DFT-LDA run on InTi2C MAX phase, ε_[0001] = -0.75%, uniaxial finished: cell volume per atom = 14 Å³ per atom
r2SCAN meta-GGA run on Ca4PoTe3 in Pm-3m finished: m_e* = 0.36 m0
PBEsol+DMFT run on YIrNiP2 in I-4m2 finished: max. long-lived d moment (PM state) = 0.122 μB, largest equal-time local magnetic moment of any d shell = 0.976 μB, QP mass enhancement = 1.153
HISS run on Nb2Mg3O8 in C2/m, ε_[001] = -1.5%, uniaxial finished: minimum optical phonon frequency ω_min at the Γ point (imaginary modes negative) = 128.1 cm⁻¹
BEEF-vdW run on Y6Zn4InGa in C2/m finished: DOS near E_F (about ±0.4 eV) = 0.796 states/eV per atom
N12 run on Zr2NiSi in P21/m finished: cell volume per atom = 17 Å³ per atom
HSE12s run on Pd2Pt in P-3m1, +3% (0001) biaxial strain finished: DOS near E_F (about ±0.2 eV) = 1.082 states/eV per atom, Fermi-surface average of v_F = 4.288 10⁵ m/s, E_strained − E_unstrained = 18.17 meV/atom, mean in-plane stress (negative in compression) = 6.145 GPa
GAM run on NbW3 in Pmm2 finished: cell volume per atom = 17 Å³ per atom
r2SCAN meta-GGA run on Al2B3N5 in R3m, -2.25% biaxial strain in the (0001) plane (remark: doubtful) finished: c-axis component of the lattice thermal conductivity tensor at 300 K = 56.67 W/m-K
HSE06 hybrid DFT run on Sn2MgPb2S5 in R-3m finished: calculated band-gap energy = 0.3 eV
HSE06 hybrid DFT run on Y6Zn3AlGa2 in Immm, +2.4% uniaxial strain along [001] finished: DOS near E_F (about ±0.4 eV) = 0.479 states/eV per atom, E_strained − E_unstrained = 4.665 meV/atom, uniaxial tensile stress (negative in compression) = 2.693 GPa
rev-vdW-DF2 run on PdNb in Pmma finished: ΔE_f = -0.3 eV per atom